Calculated properties

K2Cd2STe2 (C2/m) was studied in DD-r2SCANH, where its computed widest gap near the Fermi level equals 2.980 eV and its computed gap between filled and empty levels equals 2.980 eV.
Within r2SCAN meta-GGA, a neutral S-on-Te antisite (site 1 of 2) in Cd2STe (Cm) (32-atom cell) is found to have a computed widest gap near the Fermi level of 0.848 eV and a computed gap between filled and empty levels of 0.848 eV.
Within DD-r2SCANH, Cd_Hg in HgZn2Se3 (Cc) (1 of 6 replaced) is found to have a computed widest gap near the Fermi level of 1.726 eV and a computed gap between filled and empty levels of 1.726 eV.
As_Se (next to 2 Cd and 2 Zn) in Cd3Zn5S5Se3 (Cm) (1 of 6 replaced) was studied in DFT (PBEsol), where its computed widest gap near the Fermi level equals 0.664 eV and its computed gap between filled and empty levels equals 0.000 eV.
Within WC, diniobium pentoxide (C2/m) is found to have a computed widest gap near the Fermi level of 2.605 eV and a computed gap between filled and empty levels of 2.605 eV. Experiment gives Nb2O5 (U3O8 type) a band gap of 3.3 eV.
Within HSE06 hybrid DFT, Ni_Cu (site 2 of 2) in CuBiO2 (P-1) (1 of 6 replaced) is found to have a computed widest gap near the Fermi level of 1.562 eV, a computed gap between filled and empty levels of 1.562 eV, a net spin moment of the cell of 1 μB and a largest spin moment on one atom of 1.005 μB.
Pb_Ga in ordered Ga0.25Al0.75Sb (Pm) (1 of 4 replaced) was studied in HSE06 hybrid DFT, where its computed widest gap near the Fermi level equals 0.590 eV and its computed gap between filled and empty levels equals 0.000 eV.
Within DFT-LDA, Sc3In3Ga2N8 (Cm) is found to have a computed widest gap near the Fermi level of 1.136 eV and a computed gap between filled and empty levels of 1.136 eV.